[rev-vdW-DF2] hydroxylated (101) face of α-cristobalite SiO2 with 4.9 OH nm⁻² present as single silanols, band of the bend of OH bonded to Hf and O (mixed with the torsion of OH bonded to Si; bend of OH bonded to Hf and Si; the lower in wavenumber of 2 such; 2 modes per cell) at the reacting site after the step O-HfCl3* + H2O2 → O-HfCl2(OOH)* + HCl (earlier: HfCl4 binds at O-H and loses Cl as HCl), 1.6 nm² per periodic cell (remark: such values missed their lab check in r2SCAN+rVV10; the product may have lower forms; less sure, as it couples to atoms that were held): intensity-weighted band center in the harmonic approximation = 616 cm-1
[rev-vdW-DF2] Si(110) slab with H atoms on the remaining surface sites, band of the Ge-P stretch of PH2 bonded to Ge (one mode per cell) at the reacting site after the step PH3(g) → PH2* + H* (at two bonded surface atoms (bare Ge and bare Ge)), 1.3 nm² per periodic cell (remark: the product may have lower forms): harmonic frequency = 322 cm-1